First-principles data

The (001) surface of NiCu11Ge3Sb (P21/m) was studied in r²SCAN (remark: on the NiCuGeSb side of (001), with the saddle 0.05 eV below the gas), where its dissociative adsorption barrier of gas-phase H$_{2}$ (r2SCAN) equals 0 eV.
a (0001)-oriented Rh$_{7}$Au$_{5}$Be$_{10}$ surface (No. 166) was studied in r²SCAN (remark: on the Be side of (0001), next to Au and Be), where its dissociative adsorption barrier of gas-phase H$_{2}$ (r2SCAN) equals 0.61 eV, its r2SCAN energy of H$_{2}$ fragments coadsorbed on neighboring sites equals 0.11 eV and its transition-state energy E$_{TS}$ for dissociative adsorption of H$_{2}$ (r²SCAN) equals 0.61 eV.
Within r²SCAN, a (1 1 0)-oriented MnGa$_{4}$ surface (No. 229) (remark: on (110), nearest to Mn) is found to have a dissociative adsorption barrier of gas-phase H$_{2}$ (r2SCAN) of 0.25 eV and a transition-state energy E$_{TS}$ for dissociative adsorption of H$_{2}$ (r²SCAN) of 0.25 eV.
Within r²SCAN, a (0 0 1)-oriented YbNiInGa surface (No. 62) (remark: on (001), next to Ga and Yb) is found to have a dissociative adsorption barrier of gas-phase H$_{2}$ (r2SCAN) of 0.05 eV, a ΔE‡_diss(H$_{2}$*, r²SCAN) of 0.17 eV and a transition-state energy E$_{TS}$ for dissociative adsorption of H$_{2}$ (r²SCAN) of 0.05 eV.
Within r²SCAN, a (1 0 0)-oriented CoPS surface (No. 198) (remark: on (100), next to Co and P) is found to have a dissociative adsorption barrier of gas-phase H$_{2}$ (r2SCAN) of 0.26 eV, a ΔE‡_diss(H$_{2}$*, r²SCAN) of 0.57 eV, a transition-state energy E$_{TS}$ for dissociative adsorption of H$_{2}$ (r²SCAN) of 0.26 eV and a r2SCAN energy of H$_{2}$ fragments coadsorbed on neighboring sites of -0.96 eV.
Within r²SCAN, a (1 1 0)-oriented NbGaGe surface (No. 43) (remark: on (110), with the saddle 0.21 eV below the gas) is found to have a dissociative adsorption barrier of gas-phase H$_{2}$ (r2SCAN) of 0 eV.
a (0 1 0)-oriented Mg$_{3}$Ni$_{2}$ surface (No. 65) was studied in r²SCAN (remark: on (010), next to Mg and Ni), where its dissociative adsorption barrier of gas-phase H$_{2}$ (r2SCAN) equals 0.63 eV, its transition-state energy E$_{TS}$ for dissociative adsorption of H$_{2}$ (r²SCAN) equals 0.63 eV and its r2SCAN energy of H$_{2}$ fragments coadsorbed on neighboring sites equals -0.64 eV.
a (1 1 0)-oriented PdTiCl$_{6}$ surface (No. 43) was studied in r²SCAN (remark: on (110), nearest to Pd), where its dissociative adsorption barrier of gas-phase H$_{2}$ (r2SCAN) equals 0.51 eV.
a (0001)-oriented MgMnTeO$_{6}$ surface (No. 149) was studied in r²SCAN (remark: on (0001), nearest to Mg and O), where its dissociative adsorption barrier of gas-phase H$_{2}$ (r2SCAN) equals 1.19 eV and its transition-state energy E$_{TS}$ for dissociative adsorption of H$_{2}$ (r²SCAN) equals 1.19 eV.
Within r²SCAN, a (10$\bar{1}$0)-oriented wurtzite GaAs surface (No. 186) (remark: on (10−10), next to As and Ga) is found to have a dissociative adsorption barrier of gas-phase H$_{2}$ (r2SCAN) of 1.02 eV, a transition-state energy E$_{TS}$ for dissociative adsorption of H$_{2}$ (r²SCAN) of 1.02 eV and a r2SCAN energy of H$_{2}$ fragments coadsorbed on neighboring sites of 0.11 eV.
a (1 1 0)-oriented Sr$_{2}$TaN$_{3}$ surface (No. 63) was studied in r²SCAN (remark: on (110), with the saddle 0.08 eV below the gas), where its dissociative adsorption barrier of gas-phase H$_{2}$ (r2SCAN) equals 0 eV.
a (10$\bar{1}$1)-oriented SrW$_{6}$O$_{12}$ surface (No. 148) was studied in r²SCAN (remark: on (10−11), next to O and W), where its dissociative adsorption barrier of gas-phase H$_{2}$ (r2SCAN) equals 0.56 eV, its ΔE‡_diss(H$_{2}$*, r²SCAN) equals 0.78 eV, its transition-state energy E$_{TS}$ for dissociative adsorption of H$_{2}$ (r²SCAN) equals 0.56 eV and its r2SCAN energy of H$_{2}$ fragments coadsorbed on neighboring sites equals -0.35 eV.
a (0 1 0)-oriented Hf$_{8}$Cu$_{5}$Pb$_{2}$ surface (No. 65) was studied in r²SCAN (remark: on (010), next to Pb), where its dissociative adsorption barrier of gas-phase H$_{2}$ (r2SCAN) equals 1.69 eV, its transition-state energy E$_{TS}$ for dissociative adsorption of H$_{2}$ (r²SCAN) equals 1.69 eV and its r2SCAN energy of H$_{2}$ fragments coadsorbed on neighboring sites equals 1.38 eV.
a (0 0 1)-oriented RbV$_{4}$O$_{10}$ surface (No. 12) was studied in r²SCAN (remark: on (001), next to O and V), where its dissociative adsorption barrier of gas-phase H$_{2}$ (r2SCAN) equals 1.71 eV, its transition-state energy E$_{TS}$ for dissociative adsorption of H$_{2}$ (r²SCAN) equals 1.71 eV and its r2SCAN energy of H$_{2}$ fragments coadsorbed on neighboring sites equals 1.08 eV.
Within r²SCAN, the (1 0 0) face of Ag(S$_{8}$)$_{2}$(AsF$_{6}$) (No. 15) (remark: on (100), next to S) is found to have a dissociative adsorption barrier of gas-phase H$_{2}$ (r2SCAN) of 1.63 eV, a r2SCAN energy of H$_{2}$ fragments coadsorbed on neighboring sites of 0.67 eV and a transition-state energy E$_{TS}$ for dissociative adsorption of H$_{2}$ (r²SCAN) of 1.63 eV.
Within r²SCAN, a (1 0 $\bar{1}$)-oriented Y$_{5}$ZrGe$_{3}$Se$_{3}$ surface (No. 8) (remark: on the second side of (10−1), next to Ge and Zr) is found to have a dissociative adsorption barrier of gas-phase H$_{2}$ (r2SCAN) of 0.1 eV, a ΔE‡_diss(H$_{2}$*, r²SCAN) of 0.43 eV, a transition-state energy E$_{TS}$ for dissociative adsorption of H$_{2}$ (r²SCAN) of 0.10 eV and a r2SCAN energy of H$_{2}$ fragments coadsorbed on neighboring sites of 0.08 eV.
Within r²SCAN, a (0 0 1)-oriented Ni$_{26}$Bi$_{15}$S$_{16}$ surface (No. 1) (remark: on the NiS2 side of (001), with the saddle 0.43 eV below the gas) is found to have a dissociative adsorption barrier of gas-phase H$_{2}$ (r2SCAN) of 0 eV.
Within r²SCAN, the (001) surface of NaNi2CoO4 (P21/m) (remark: on (001), next to Co and O) is found to have a dissociative adsorption barrier of gas-phase H$_{2}$ (r2SCAN) of 0.39 eV, a r2SCAN energy of H$_{2}$ fragments coadsorbed on neighboring sites of -0.04 eV and a transition-state energy E$_{TS}$ for dissociative adsorption of H$_{2}$ (r²SCAN) of 0.39 eV.
Within r²SCAN, a (10$\bar{1}$1)-oriented ordered CoSb$_{0.5}$As$_{0.5}$ surface (No. 187) (remark: on the second side of (10−11), nearest to Co) is found to have a dissociative adsorption barrier of gas-phase H$_{2}$ (r2SCAN) of 0.04 eV.
Within r²SCAN, a (0 0 1)-oriented TlCu$_{6}$Pd$_{25}$S$_{14}$ surface (No. 8) (remark: on the Pd side of (001), with the saddle 0.35 eV below the gas) is found to have a dissociative adsorption barrier of gas-phase H$_{2}$ (r2SCAN) of 0 eV.
a (0 1 1)-oriented Ag$_{3}$SF surface (No. 62) was studied in r²SCAN (remark: on (011), nearest to Ag and F), where its dissociative adsorption barrier of gas-phase H$_{2}$ (r2SCAN) equals 0.35 eV, its ΔE‡_diss(H$_{2}$*, r²SCAN) equals 0.42 eV, its transition-state energy E$_{TS}$ for dissociative adsorption of H$_{2}$ (r²SCAN) equals 0.35 eV and its r2SCAN energy of H$_{2}$ fragments coadsorbed on neighboring sites equals -0.17 eV.
Within r²SCAN, a (0 0 1)-oriented BaIr$_{3}$O$_{6}$ surface (No. 12) (remark: on (001), next to Ba and O) is found to have a dissociative adsorption barrier of gas-phase H$_{2}$ (r2SCAN) of 0.59 eV, a ΔE‡_diss(H$_{2}$*, r²SCAN) of 0.76 eV and a transition-state energy E$_{TS}$ for dissociative adsorption of H$_{2}$ (r²SCAN) of 0.59 eV.
Within r²SCAN, a (01$\bar{1}$8)-oriented RhPdCu$_{2}$ZnAl$_{3}$ surface (No. 160) (remark: on the first side of (01−18), nearest to Rh) is found to have a dissociative adsorption barrier of gas-phase H$_{2}$ (r2SCAN) of 0.09 eV.
Within r²SCAN, the (110) surface of Rh2Pd6ZnIn7 (Fd-3m) (remark: on the RhPd3ZnIn3 side of (110), nearest to Rh) is found to have a dissociative adsorption barrier of gas-phase H$_{2}$ (r2SCAN) of 0.1 eV.
Within r²SCAN, the (10-10) surface of Cs2NiC2 (P-3m1) (remark: on (10−10), next to Ni) is found to have a dissociative adsorption barrier of gas-phase H$_{2}$ (r2SCAN) of 0.11 eV, a ΔE‡_diss(H$_{2}$*, r²SCAN) of 0.21 eV, a transition-state energy E$_{TS}$ for dissociative adsorption of H$_{2}$ (r²SCAN) of 0.11 eV and a r2SCAN energy of H$_{2}$ fragments coadsorbed on neighboring sites of 0.06 eV.
a (0 2 1)-oriented ZrSi2-type HfGe$_{2}$ surface was studied in r²SCAN (remark: on (021), next to Ge and Hf), where its dissociative adsorption barrier of gas-phase H$_{2}$ (r2SCAN) equals 0.32 eV, its ΔE‡_diss(H$_{2}$*, r²SCAN) equals 0.42 eV, its transition-state energy E$_{TS}$ for dissociative adsorption of H$_{2}$ (r²SCAN) equals 0.32 eV and its r2SCAN energy of H$_{2}$ fragments coadsorbed on neighboring sites equals -0.11 eV.
Within r²SCAN, a (1 0 $\bar{1}$)-oriented Mg$_{2}$TaN$_{3}$ surface (No. 12) (remark: on (10−1), next to N and Ta) is found to have a dissociative adsorption barrier of gas-phase H$_{2}$ (r2SCAN) of 0.4 eV, a ΔE‡_diss(H$_{2}$*, r²SCAN) of 0.46 eV, a transition-state energy E$_{TS}$ for dissociative adsorption of H$_{2}$ (r²SCAN) of 0.40 eV and a r2SCAN energy of H$_{2}$ fragments coadsorbed on neighboring sites of -0.50 eV.
Within r²SCAN, a (0 0 1)-oriented La$_{6}$PtI$_{10}$ surface (No. 2) (remark: on (001), next to La) is found to have a dissociative adsorption barrier of gas-phase H$_{2}$ (r2SCAN) of 0.39 eV, a ΔE‡_diss(H$_{2}$*, r²SCAN) of 0.48 eV and a transition-state energy E$_{TS}$ for dissociative adsorption of H$_{2}$ (r²SCAN) of 0.39 eV.
a (0 0 1)-oriented GaHf$_{2}$AsS$_{2}$ surface (No. 115) was studied in r²SCAN (remark: on (001), nearest to Hf and S), where its dissociative adsorption barrier of gas-phase H$_{2}$ (r2SCAN) equals 1.51 eV, its transition-state energy E$_{TS}$ for dissociative adsorption of H$_{2}$ (r²SCAN) equals 1.51 eV and its r2SCAN energy of H$_{2}$ fragments coadsorbed on neighboring sites equals 1.28 eV.
Within r²SCAN, a (1 0 0)-oriented Tb$_{3}$Pd$_{3}$Ga$_{8}$ surface (No. 44) (remark: on (100), with the saddle 0.04 eV below the gas) is found to have a dissociative adsorption barrier of gas-phase H$_{2}$ (r2SCAN) of 0 eV.
Within r²SCAN, a (10$\bar{1}$0)-oriented Rh$_{6}$RuTe$_{8}$ surface (No. 164) (remark: on the second side of (10−10), with the saddle 0.11 eV below the gas) is found to have a dissociative adsorption barrier of gas-phase H$_{2}$ (r2SCAN) of 0 eV.
The (01-12) surface of LuBiO2 (R-3m) was studied in r²SCAN (remark: on (01−12), next to Lu and O), where its dissociative adsorption barrier of gas-phase H$_{2}$ (r2SCAN) equals 0.6 eV, its ΔE‡_diss(H$_{2}$*, r²SCAN) equals 0.73 eV and its transition-state energy E$_{TS}$ for dissociative adsorption of H$_{2}$ (r²SCAN) equals 0.60 eV.